Simulation summary

compound & space group & case & method & remark & result \\
\hline
heavily Nb-doped In$_{2}$O$_{3}$ (Ia-3) with 1.56% substitution on the In sublattice (4.8×10²⁰ cm⁻³) & - & periodic array of neutral dopants, site beside 6 O, at the undoped r2SCAN lattice, site symmetry 2, no spin-orbit coupling & LAK on r2SCAN geometries & not checked against measurements & host-core-aligned shift of the valence band maximum (VBM) with doping -0.033 eV; retained spectral weight at the valence band maximum (VBM) 92 %; percentage contribution of niobium to the valence band maximum (VBM) 0.0 %; doping-induced conduction band edge shift (aligned at the host cores) 0.003 eV; spectral weight P$_{Km}$(k) of the conduction band edge state 99 %; Nb-projected weight of the conduction-band edge 0.3 % \\
BiSbTe$_{3}$ & P2/m & point defect Y$_{Bi}$, an ordered alloy & DD-RSH-CAM & this method missed its lab check & sole stable charge state 0.00 e \\
amorphous phase of In-Ga-Zn-O with 2:3:1 cation stoichiometry & - & In atom (bonded to 5 O; to 4 O without the defect; 2.72 Å from the defect) at interstitial H (charge -1; as a hydroxyl; nearest metals Ga at 2.5 Å, In at 2.6 Å, In at 2.7 Å, In at 3.0 Å and In at 3.2 Å) & DFT (r2SCAN) & not checked against measurements; a learned potential made the glass; it may ionize in a larger cell; metals trap two of the electrons, and in HSE06 such forms are almost never as stable as charge +1; without the cell's charged background, about 0.2 eV higher per unit of positive charge; with the core hole its sign may differ & In 1s binding energy shift in the initial-state approximation, relative to the In mean in the pristine film -0.11 eV; In 1s binding energy shift in the initial-state approximation, relative to the same atom without the defect -0.20 eV \\
α-cristobalite SiO$_{2}$(101) surface with 4.9 single silanol groups per nm² & - & band of the Hf-O stretch of OH bonded to Hf (one mode per cell) at the reacting site after the step Hf-O-H* + ZnEt2 → Hf-O-ZnEt* + C2H6 (earlier: HfCl4 binds at O-H and loses Cl as HCl, then H2O replaces the grafted group's Cl with OH, releasing HCl (three times)), 1.6 nm² cell & rev-vdW-DF2 & the product may have lower forms & mean length of the bonds involved in the stretch 2.002 Å \\
amorphous InGaZnO$_{4}$ with a low mass density of 4.75 g cm⁻³ & - & O atom (bonded to 1 In and 2 Ga; 3.92 Å from the defect) at an O vacancy with one H 3.0 Å away (charge -1; as H on metal; the missing O was bonded to 2 In and 1 Zn; the metals nearest to the vacant site are In at 1.4 Å, In at 2.4 Å, Zn at 2.6 Å, Ga at 3.1 Å and In at 3.7 Å) & DFT (r2SCAN) & not checked against measurements; a learned potential made the glass; metals trap two of the electrons, and in HSE06 such forms are almost never as stable as charge +1; without the cell's charged background, about 0.2 eV higher per unit of positive charge; with the core hole its sign may differ & O 1s binding energy shift in the initial-state approximation, relative to the O mean in the pristine film -0.27 eV; O 1s binding energy shift in the initial-state approximation, relative to the same atom without the defect -0.36 eV \\
clean In$_{0.5}$Ga$_{0.5}$As(110) surface & - & etch step *GaBr + HBr(g) → *GaBr-Br + H (on 1 As), where Br is shared with Ga (HBr splitting its H-Br bond; once the site has reacted with 1 HBr), 1.46 nm² cell & r2SCAN+rVV10 & the alloy is an ordered stand-in & ΔE$_{ZPE}$ of adsorption into the pre-reaction state 0.01 eV; change in zero-point energy from the separated reactants to the product 0.06 eV \\
zinc blende GaAs & F-43m & point defect Rh$_{i}$, net spin 2 μB at charge +1 and 1 μB at charge 0 & HISS & such values missed their lab check & FWHM at 0 K of the luminescence from electron capture by a centre of charge +1 0.09 eV; emission FWHM at 0 K for hole capture in charge state 0 0.14 eV \\
aqueous conversion of [Mn(C6H4O2)(OH)(H2O)2]⁻ (distorted trigonal bipyramidal, sextet, ligand bound by 2 phenolic O) to [Mn(C6H4O2)(OH)(H2O)]⁻ (tetrahedral, sextet, ligand bound by 2 phenolic O) & - & balanced by liquid water; ligand, in any protonation state: catecholate & PBE0-D3(BJ)/SMD//B3LYP-D4 with no outer waters & not checked against measurements & standard Gibbs energy difference (products − reactants) at 25 °C -5.0 kJ/mol \\
aqueous oxidation of the Si(OH)-Si back bond at a corner site of an H-capped Si10 cluster modelling silicon (111), by ClO⁻ & - & 3 further explicit waters, etchant at 1 mol/L, one-step oxidation & r2SCAN-D4/SMD//B3LYP-D4 & this method missed its lab check & G(reactant complex) − G(separated reactants) at 25 °C 7.7 kJ/mol; Gibbs energy of the transition state relative to the separated reactants (2 Si-O bonds form, Si-Si breaks and O-Cl breaks, 25 °C) 35.4 kJ/mol; Gibbs free energy of the product complex relative to the separated reactants at 25 °C -451.6 kJ/mol \\
cubic BN & F-43m & substitutional Cu impurity at the B site, charge +1, spin 3/2, about Td symmetry, nucleus: B with 4 N at 1.54 to 1.57 Å, 2.61 Å from the atom with the most spin, mean of 12 alike & r2SCAN on HSE06 geometries & in a test radical the isotropic part was over 25% off the all-electron value & a$_{iso}$(¹¹B) -4.53 MHz; ¹¹B anisotropic hyperfine constant b (A∥ = a + 2b) 0.88 MHz \\
an As vacancy near the interface of pseudomorphic In0.5Ga0.5As on InP(001) & - & 3.7 Å into the In0.5Ga0.5As from interface 1, at a site bonded to 2 Ga + 2 In & hybrid DFT (HSE06) & one site in one model; one charge is only metastable; this method missed its lab check & thermodynamic charge transition level ε(+2/+1) referenced to the InP valence band maximum -0.07 eV; trap level (+2/+1) below E$_{C}$ of InP 1.39 eV; thermodynamic charge transition level ε(+1/0) referenced to the In$_{0.5}$Ga$_{0.5}$As valence band maximum 0.79 eV; trap level (+1/0) below E$_{C}$ of In$_{0.5}$Ga$_{0.5}$As -0.27 eV; thermodynamic charge transition level ε(+1/0) referenced to the InP valence band maximum 1.25 eV; trap level (+1/0) below E$_{C}$ of InP 0.07 eV \\
SiClI$_{2}$* dissociation to SiI$_{2}$* and Cl* on Mo/Si-terminated t-MoSi$_{2}$(110) & - & - & harmonic transition-state theory on r2SCAN+rVV10//rev-vdW-DF2 & the same calculation in rev-vdW-DF2 missed its lab check on barriers & lg(k$_{fwd}$/s⁻¹) at 200 °C 6.4; lg(k$_{fwd}$/s⁻¹) at 300 °C 7.4; lg(k$_{fwd}$/s⁻¹) at 400 °C 8.2; log10 of the reverse rate constant in s⁻¹ at 300 °C, per site at unit coverages 8.0 \\